Simulation summary

PBEsol on r2SCAN+rVV10 geometries run on free-standing (001) slab of monoclinic (P21/c) HfO2 with 6 cation layers, 2×1 cell, bare, Al–F codoped (1 Al for Hf, 1 F for O) per 53 Å² cell, dopants in the outermost cation layer (remark: not checked against measurements; includes a lasting rearrangement of the host) finished: Al solution energy with corundum Al2O3 and HF as sources and monoclinic HfO2 and H2O as sinks = -1.610 eV per Al, change in vacuum-level discontinuity on dopant incorporation (surface near the dopants minus remote surface) = 0.54 eV
r2SCAN+rVV10 run on a free-standing (010) film of 6 cation layers cut from polar orthorhombic (Pca21) ZrO2, polar axis c, 2×1 cell, bare, doped with 1 Al for Zr and 1 interstitial H per 54 Å² cell, dopants in the outermost cation layer (remark: not checked against measurements) finished: energy of solution of aluminum from corundum and H2O, forming monoclinic ZrO2 = -0.935 eV per Al, change in vacuum-level discontinuity on dopant incorporation (surface near the dopants minus remote surface) = -0.90 eV